SevenNet-0 (machine-learned potential) gives Sc2InN3 (scandium indium nitride) in I4/mmm a min. optical phonon freq. at Γ (imag. as negative) of 139.4 cm-1. SevenNet-l3i5 (machine-learned potential) gives PbTi2SnO6 (lead titanium tin oxide) in P4/mmm (at p = 12 GPa) a min. optical phonon freq. at Γ (imag. as negative) of -145.5 cm-1. In the lab, unstrained PbTiO3 (P4mm) shows an electronic permittivity of 7 (300 K). In the lab, unstrained PbTiO3 (tetragonal, P4mm) shows a refractive index of 2.75 (at 589 nm). DFT-PBE predicts that tetragonal perovskite PbTiO3 (uniaxial strain ∥ [100]: +2.4%, transverse dimensions constant) has a min. optical phonon freq. at Γ (imag. as negative) of 91.31 cm-1, a relative permittivity εr (electronic contribution, averaged over directions) of 6.029 and a polarization-averaged long-wavelength refractive index of 2.455. PET-OMat-S (machine-learned potential) predicts that intermetallic CeLaFe4 in F-43m has a min. optical phonon freq. at Γ (imag. as negative) of 102.1 cm-1. r2SCAN+D3(BJ) predicts that InGa4AlP6 (indium gallium aluminum phosphide) in R3 (under biaxial strain of +1% in the (0001) plane) has a min. optical phonon freq. at Γ (imag. as negative) of 74.54 cm-1, a relative permittivity εr (electronic contribution, averaged over directions) of 8.986 and a polarization-averaged long-wavelength refractive index of 2.998. DFT (r2SCAN) predicts that TaWMoN3 (tantalum tungsten molybdenum nitride) in R3 (+1.5% biaxial strain parallel to (0001), zero out-of-plane strain) has a min. optical phonon freq. at Γ (imag. as negative) of 137.1 cm-1. PBE+D3 predicts that a nanosheet of As2Te3 has a min. optical phonon freq. at Γ (imag. as negative) of 37.57 cm-1. MACE-MPA-0 (machine-learned potential) predicts that InGa4Sb5 (indium gallium antimonide) in I-4 has a min. optical phonon freq. at Γ (imag. as negative) of 63.59 cm-1. DFT-PBE predicts that cubic perovskite CaMoO3 in Pm-3m has a min. optical phonon freq. at Γ (imag. as negative) of -68.01 cm-1. EAM (force field) gives intermetallic CoMg2 in P-3m1 a min. optical phonon freq. at Γ (imag. as negative) of 102.7 cm-1. GFN1-xTB (tight binding) gives SiGe in P3m1 a min. optical phonon freq. at Γ (imag. as negative) of 50.19 cm-1. Stillinger-Weber (force field) predicts that CdZnTe2 in R3m has a min. optical phonon freq. at Γ (imag. as negative) of 54.04 cm-1. MACE-MPA-0 (machine-learned potential) gives intermetallic MnFePdNi5 in Immm a min. optical phonon freq. at Γ (imag. as negative) of 111.2 cm-1. MACE-MPA-0 (machine-learned potential) gives LuPb2TaO6 (lutetium lead tantalum oxide) in R3 a min. optical phonon freq. at Γ (imag. as negative) of 54.42 cm-1. PET-MAD-S 1.6+D3(BJ) (machine-learned potential) gives Ga2AlB3N6 in Amm2 a min. optical phonon freq. at Γ (imag. as negative) of -144.3 cm-1. rev-vdW-DF2 gives intermetallic Ag2CoAl in P4/mmm a min. optical phonon freq. at Γ (imag. as negative) of 76.83 cm-1.